First-principles data

At the r²SCAN+U level, CuBeCoO₃ (R3m, #160) shows an atomic volume of 8.8 Å3/atom.
At the r2SCAN meta-GGA level, Ba(IO₃)₂ (C2/c, #15) shows an atomic volume of 18.7 Å3/atom.
At the r²SCAN+rVV10 level, Ba₂OI₂ (Ibam, #72) shows an atomic volume of 35.4 Å3/atom.
At the r²SCAN+rVV10 level, K₁₁Bi₅O₁₂ (P1, #1) shows an atomic volume of 20.9 Å3/atom.
According to r²SCAN+rVV10, Pt₂SiS₆ (C2/m, #12) has an atomic volume of 19.3 Å3/atom.
According to r2SCAN meta-GGA, LiBe (Fd3̄m, #227) has an atomic volume of 11.1 Å3/atom.
At the r²SCAN+rVV10 level, HgMoAsPSe₂ (P3m1, #156) (spin polarization neglected) shows an atomic volume of 22.5 Å3/atom.
At the r²SCAN+rVV10 level, In₅AsSe₉ (P6₃cm, #185) shows an atomic volume of 25.4 Å3/atom.